Simulation summary

| Formula | Case | Functional | Remark | ⁷¹Ga C_Q [MHz] | Asymmetry parameter η of the electric field gradient tensor |
|---|---|---|---|---|---|
| non-crystalline InGaZnO4 | Ga atom (bonded to 4 O; 2.81 Å from the defect) at an O vacancy holding one H (charge -1; as H on metal; the missing O was bonded to 2 In and 1 Zn; nearest metals In at 2.0 Å, In at 2.1 Å, Zn at 2.4 Å, Ga at 2.8 Å and Ga at 2.9 Å) | r2SCAN meta-GGA | such values missed their lab check; a learned potential made the glass; metals trap two of the electrons, and in HSE06 such forms are almost never as stable as charge +1 | -18.9 | 0.60 |